Computed values

Calculations on Pd3S (Cmcm) with r²SCAN+rVV10 yield an energy of formation of -0.27 eV per atom.
Calculations on monoclinic Cu16Si8OSe16S7 (No. 6) with r²SCANh yield an energy of formation of -0.49 eV per atom.
Calculations on orthorhombic Sr2CaAlO4F (No. 46) with DFT-r2SCAN yield an energy of formation of -3.39 eV per atom.
With r²SCAN+rVV10, we obtain for NaRh4As12 (Im-3) an energy of formation of -0.51 eV per atom.
With r²SCAN+rVV10, we obtain for triclinic Lu(ClO4)3·3H2O (No. 2) an energy of formation of -0.81 eV per atom.
In experiments on SiO2 (alpha quartz, P3121), the formation enthalpy is -910.7 kJ/mol (single crystal, 298.15 K). Calculations on tetragonal SiO2 (No. 122) with DFT-r2SCAN yield an energy of formation of -3.02 eV per atom.
With DFT-HSE06, we obtain for monoclinic Bi2(SO3)3 (No. 14) an energy of formation of -1.20 eV per atom.
Calculations on cubic Ti7MoN8 (No. 225) with DFT-PBEsol yield an energy of formation of -1.73 eV per atom.
Calculations on NaAgSb2 (P21/m) with r²SCAN+rVV10 yield an energy of formation of -0.16 eV per atom.
Calculations on Cu3PSe2S2 (Pmn21) with DFT-HSE06 yield an energy of formation of -0.32 eV per atom.
Calculations on rhombohedral Ba3Ru2IrO9 (No. 166) with DFT-r2SCAN yield an energy of formation of -1.99 eV per atom.
Calculations on trigonal Ti4NH (No. 164) with DFT-r2SCAN yield an energy of formation of -0.79 eV per atom.